First-principles data

SevenNet-0 (machine-learned potential) predicts that Ce2Li3C4O12F (No. 194) has a formation energy of -2.18 eV per atom.
optB86b-vdW predicts that Ir3Mo (No. 194) (remark: doubtful: it includes the strain energy of another functional's geometry) has a formation energy of -0.35 eV per atom.
HSE06 predicts that Ag4NiSc5 (No. 123) (remark: doubtful: it includes the strain energy of another functional's geometry) has a formation energy of -0.31 eV per atom.
HSE06 gives MgZn2O3 (Cc) a formation energy of -1.92 eV per atom.
r2SCAN predicts that Hf3Co2Si4 (No. 12) has a formation energy of -0.73 eV per atom.
vdW-DF-cx predicts that BaSr3O8 (Pmm2) (remark: doubtful: it includes the strain energy of another functional's geometry) has a formation energy of -2.11 eV per atom.
PBEsol predicts that Zn3CdMgTe5 (No. 8) has a formation energy of -0.47 eV per atom.
PET-OMat-S (machine-learned potential) gives Ta5Sn (Cmmm) a formation energy of -0.02 eV per atom.
PBEsol predicts that Sr3LaAg2Zn2 (Cm) has a formation energy of -0.20 eV per atom.
r2SCAN+rVV10+SOC gives Zn8AuAg3Zr4 (No. 44) (remark: doubtful: it includes the strain energy of another functional's geometry) a formation energy of -0.27 eV per atom.
r2SCAN gives AgMg3Ca2 (No. 194) a formation energy of -0.18 eV per atom.
SevenNet-l3i5 (machine-learned potential) gives Ta4Sr3Ba2O15 (No. 156) a formation energy of -3.02 eV per atom.
optB86b-vdW gives InZn2La (No. 51) (remark: doubtful: it includes the strain energy of another functional's geometry) a formation energy of -0.39 eV per atom.
HSE06 gives CuSrO4 (No. 2) a formation energy of -1.07 eV per atom.
TPSS gives PtSbAs (P213) (remark: doubtful: it includes the strain energy of another functional's geometry) a formation energy of -0.44 eV per atom.
MACE-MPA-0 (machine-learned potential) gives Ge4Se5O3 (P1) a formation energy of -0.73 eV per atom.
HSE06 gives V2TiC2 (No. 166) (remark: doubtful: it includes the strain energy of another functional's geometry) a formation energy of -0.81 eV per atom.
r2SCAN predicts that GaZnZr4 (No. 124) has a formation energy of -0.36 eV per atom.
r2SCAN+D3(BJ) predicts that ReMoTaS6 (No. 8) has a formation energy of -1.05 eV per atom.
MS-B86bl gives Ag2CaGeF8 (No. 65) (remark: doubtful: it includes the strain energy of another functional's geometry) a formation energy of -2.14 eV per atom.
HSE06 predicts that HfK2H2F4 (No. 38) (remark: doubtful: it includes the strain energy of another functional's geometry) has a formation energy of -2.47 eV per atom.
r2SCAN gives Ni8Te (No. 139) (remark: doubtful: two programs disagree under PBEsol) a formation energy of 0.06 eV per atom.
PBEsol predicts that Ru4GeSi3 (No. 123) has a formation energy of -0.61 eV per atom.
LDA gives Pb6Ni2SrBa (No. 38) (remark: doubtful: it includes the strain energy of another functional's geometry) a formation energy of -0.31 eV per atom.
r2SCAN+D3(BJ) gives alpha-trigermanium tetranitride a formation energy of -0.21 eV per atom. Experimentally, Ge3N4 (phase not stated) has a formation enthalpy of -15.1 kcal/mol (298 K).
GAM predicts that FeCoPt6 (Fm-3m) has a formation energy of -0.14 eV per atom.
SevenNet-0 (machine-learned potential) predicts that Zn4Ni11CoC2 (No. 69) has a formation energy of -0.13 eV per atom.
r2SCAN gives VRh (P2/m) a formation energy of -0.43 eV per atom.
r2SCAN+D3(BJ)-ATM+SOC predicts that Al2InGa3As2Sb4 (C2) (remark: doubtful: it includes the strain energy of another functional's geometry) has a formation energy of 0.05 eV per atom.
HSE06 predicts that MgTiTa (P4/nmm) has a formation energy of 0.07 eV per atom.
r2SCAN gives strontium dialuminate (No. 15) a formation energy of -3.32 eV per atom.
MACE-MPA-0 (machine-learned potential) gives In4Sc4Te3Se5 (No. 8) a formation energy of -1.06 eV per atom.